Computed values

r2SCAN meta-GGA run on W3Mo5N4 in Pmm2, neutral Mo vacancy (site 2 of 5), 24-atom cell finished: average nearest-neighbor outward relaxation at the defect site = -0.012 Å, maximum host-atom displacement = 0.130 Å
r2SCAN meta-GGA run on (001) tetragonal ZrNi4P2 surface in #136, 8.9 Å film finished: density of states within about 0.2 eV of the Fermi energy = 0.727 states/eV per atom
BEEF-vdW run on (100) monoclinic FeCo4Ni8 surface in #12, 11.6 Å film finished: magnetic moment = 1.14 Bohr magnetons per atom
r2SCAN meta-GGA run on (10-10) hexagonal Mg3Y3IrZn2 surface in #189, 6.2 Å film finished: work function Φ = 3.01 eV